Task: estimate the rev-vdW-DF2 result for the band of the O-H stretch of weakly hydrogen-bonded OH bonded to Si (the higher in wavenumber of 2 such; 2 modes per cell) at the reacting site before the step Ru(chd)(CO)3 → Ru(chd)(CO)2* + CO (chd = 1,3-cyclohexadiene) on α-cristobalite SiO<sub>2</sub>(101) with a single-silanol density of 4.9 nm⁻² (supercell cross-section 1.6 nm²) (remark: such values missed their lab check in r2SCAN+rVV10).
Answer: intensity-weighted average harmonic wavenumber 3621 cm^-1

Q: What does GGA-PBEsol give for the band of the bend of OH bonded to two Zn (mixed with the bend of OH bonded to Ga; the higher in wavenumber of 2 such; one mode per cell) at the reacting site before the step O-SiH3* + H2O → O-SiH2(OH)* + H2 (earlier: SiH3(NiPr2) binds at O-H and loses NiPr2 as HNiPr2) on a-InGaZnO<sub>4</sub> with 6.9 surface OH sites per nm² (supercell cross-section 1.2 nm²) (remark: such values missed their lab check in r2SCAN+rVV10; one small patch, and a learned potential made the glass)?
A: The harmonic frequency is 895 cm^-1.

Q: What does r²SCAN give for Si on Hf's site next to Si on Hf's site in HfSiO4 (space group I41/amd) (charge +3, C1 symmetry, local vibrational mode: the highest of 4 found about its light atoms, in a phonon gap) (remark: its lab check passed, but had no case like this; further local modes may be missing)?
A: The harmonic vibrational frequency is 759 cm^-1 and the mode wavenumber in the harmonic approximation when both Si atoms in the defect are ³⁰Si rather than ²⁸Si is 755 cm^-1.

Task: estimate the PBEsol at r2SCAN's lattice result for H at an interstitial site complexed with a Hf-for-Al substitution in theta-alumina (charge -2, Cs symmetry, local vibrational mode: the 2nd highest of 3).
Answer: harmonic vibrational frequency (100-site supercell, single k-point) 1436 cm^-1

Task: estimate the GGA-PBEsol result for the band of the scissor of GeH2 bonded to two Ge (mixed with the scissor of GeH2 bonded to Ge; one mode per cell) at the reacting site after the step Ge2H6(g) → Ge2H5* + H* (at neighbouring atoms of two dimers in one row (bare Si and bare Ge)) on pristine Si(001)(2×1) (supercell cross-section 2.4 nm²) (remark: the product may have lower forms).
Answer: harmonic frequency 806 cm^-1

Q: What does GGA-PBEsol give for the band of the Si-N stretch of NH bonded to Hf and Si (one mode per cell) at the reacting site after the step N-Hf(NH2)(NMe2)2* + NH3 → N-Hf(NH2)2(NMe2)* + HNMe2 (earlier: Hf(NMe2)4 binds at N-H and loses NMe2 as HNMe2, then NH3 replaces the grafted group's NMe2 with NH2, releasing HNMe2) on β-Si3N4(0001) with 6.0 NH2 and 6.0 NH per nm² (1.5 nm² cell) (remark: such values missed their lab check in r2SCAN+rVV10; another conformer than in r2SCAN+rVV10; the product may have lower forms)?
A: The harmonic frequency is 886 cm^-1.

Task: estimate the r2SCAN+rVV10 result for the band of the wag of NH2 bonded to two Ir (the higher in wavenumber of 2 such; one mode per cell) at the reacting site after the step N2H4 → NH2* + NH2* (N2H4 dissociates at its N-N bond) on bare Ir(111) (1.0 nm² cell) (remark: such values missed their lab check in r2SCAN+rVV10; the product may have lower forms).
Answer: harmonic frequency 861 cm^-1 and harmonic band position after H → D exchange 674 cm^-1

Q: What does GGA-PBEsol give for the band of the symmetric C-H stretch of CH2 bonded to C and Si (one mode per cell) at the reacting site after the step O-H* + Si(nPr)Cl3 → O-Si(nPr)Cl2* + HCl on hydroxylated (-111)-oriented monoclinic HfO<sub>2</sub> surface with 2.3 × 10¹⁴ terminal and 2.3 × 10¹⁴ bridging OH per cm² (supercell cross-section 1.3 nm²) (remark: such values missed their lab check in r2SCAN+rVV10; the product may have lower forms)?
A: The harmonic frequency is 2932 cm^-1.

Q: What does GGA-PBEsol give for the band of the rock of CH3 bonded to three Ru (the higher in wavenumber of 2 such; one mode per cell) at the reacting site after the step InMe3 → InMe2* + Me* on bare ruthenium (0001) substrate (supercell cross-section 1.0 nm²) (remark: such values missed their lab check in r2SCAN+rVV10; the product may have lower forms)?
A: The harmonic frequency is 451 cm^-1.

Task: estimate the r2SCAN+rVV10 result for a gain peak (mostly the antisymmetric deformation of CH3 bonded to Si) in the infrared difference spectrum (after less before, reacting groups only, field normal to the surface, 20 cm-1 line width) of the step SiMe3(NMe2) → SiMe3* + NMe2* on Mo(110) with 0.5 ML O in threefold hollows, (2×1) (supercell cross-section 1.1 nm²) (remark: such values missed their lab check in r2SCAN+rVV10; the product may have lower forms).
Answer: harmonic frequency 1448 cm^-1

Task: estimate the RPBE at r2SCAN's lattice result for N on O's site next to a vacancy of Mg in MgO (space group Fm-3m) (charge +1, Cs symmetry, local vibrational mode: the only one, mainly a stretch of O-N) (remark: its lab check passed, but had no case like this).
Answer: harmonic vibrational frequency 1094 cm^-1